According to r2SCAN+rVV10, I4/mcm Ir3Si(101) on P63mc CdBr2(0001) [4H polytype] has a shortest interatomic distance across the interface of 2.85 angstrom and a dipole-induced potential shift at the interface of 0.83 eV.
At the r2SCAN with HSE06's opening level, amorphous SiO2/largely crystalline HfO2 with an oxide layer of 75% Yb and 25% Sr (remark: a learned potential made the glass; 4f levels left out) shows a computed VBM-to-CBM gap of the slab of 4.885 eV.
At the HSE06 level, I-42d MgGeAs2(110) on I-42d AgAlSe2(110) (remark: not checked against measurements) shows a valence band offset ΔEv (positive if lower in AgAlSe2) of 0.76 eV and a conduction band offset ΔEc (positive if lower in AgAlSe2) of -0.02 eV.
According to r2SCAN with HSE06 band edges, the c-BN(001)–VP4 interface (remark: this method failed its lab check) has a Schottky barrier height for electrons of 3.25 eV and a Schottky barrier height for holes of 2.54 eV.
At the r²SCAN level, Ta2AlC on GaN(0001) shows an interfacial energy of -0.94 J/m².
According to HSE06+SOC, In0.3125Ga0.6875As0.0625P0.9375/AlAs on AlAs(001) has a conduction band offset ΔEc (positive if lower in In0.3125Ga0.6875As0.0625P0.9375) of -0.066 eV, a valence band offset ΔEv (positive if lower in AlAs) of 0.194 eV, a computed band gap of In0.3125Ga0.6875As0.0625P0.9375 of 1.864 eV and a computed band gap of AlAs of 1.992 eV.
According to r2SCAN+rVV10, Ga2AsP(100) [zincblende (110)]/BeS(110) has a W_sep of 0.29 J/m², a shortest interatomic distance across the interface of 2.20 angstrom and a dipole-induced potential shift at the interface of 0.15 eV.
According to r2SCAN+rVV10, P-4m2 Ga2AsP(112) [zincblende (110)] on I-42d ZnSiAs2(110), fit 2 has a W_sep of 1.82 J/m², a shortest interatomic distance across the interface of 2.30 angstrom and a dipole-induced energy shift at the interface of -0.03 eV.
According to r2SCAN+rVV10, Ni(100)/PrSF(001) (remark: this method failed a lab check: work of separation) has a W_sep of 2.12 J/m².
According to r2SCAN+rVV10 with HSE06 band edges, a MgGeP2(110)/MgGeAs2(110) stack (remark: not checked against measurements) has a valence band offset ΔEv (positive if lower in MgGeAs2) of -0.54 eV and a conduction band offset ΔEc (positive if lower in MgGeAs2) of 0.03 eV.
At the dielectric-dependent PBE0 level, the a-Zr0.9Sc0.1O1.19N0.51/GaN interface (remark: a learned potential made the glass) shows a computed gate dielectric bandgap of 3.876 eV.
According to r²SCAN, interfacial bismuth impurity on silicon lattice sites, NiSi2(110) on Si(110) (sheet concentration of 1.59×10¹⁴ atoms/cm²) (remark: an idealized interface; this method failed its lab check) has an energy difference ΔE for Si-site substitution in bulk-like Si, measured from the main interface site of 0.55 eV, an energy change on moving the impurity from the main interface site to a lattice site in the fifth silicon atomic layer of 0.47 eV, an energy at the substitutional site in the third Si atomic layer relative to the main interface site of 0.33 eV, an E(Si site, 2nd atomic layer of Si) − E(main interface site) of 0.04 eV, an energy on the substitutional site in the first atomic layer of Si relative to the main interface site of 0.00 eV and an energy on the Si site in the first atomic layer of NiSi2 relative to the main interface site of 0.12 eV.
At the HSE06+SOC level, the interface of GaN with In0.125Al0.5Ga0.375N on a (0001) GaN substrate shows a conduction band offset ΔEc (positive if lower in GaN) of 0.154 eV, a computed band gap of GaN of 3.223 eV and a computed band gap of In0.125Al0.5Ga0.375N of 3.509 eV.
According to r2SCAN+rVV10, MnIr(112)/Au(111) has a W_sep of 3.12 J/m², a shortest interatomic distance across the interface of 2.65 angstrom and a contact potential difference V_CPD of -0.85 eV.
At the r2SCAN+rVV10 with HSE06 band edges level, a SnO2(101)/Li2PdO2(001) stack shows a valence band offset ΔEv (positive if lower in Li2PdO2) of -1.20 eV and a conduction band offset ΔEc (positive if lower in Li2PdO2) of -1.59 eV.
At the HSE06+SOC level, the interface of Si0.4375Ge0.5625 with Ge0.96875Sn0.03125 on a (001) Si0.25Ge0.75 substrate shows a conduction band offset ΔEc (positive if lower in Si0.4375Ge0.5625) of 0.184 eV, a valence band offset ΔEv (positive if lower in Ge0.96875Sn0.03125) of -0.447 eV, a computed band gap of Si0.4375Ge0.5625 of 0.855 eV and a computed band gap of Ge0.96875Sn0.03125 of 0.591 eV.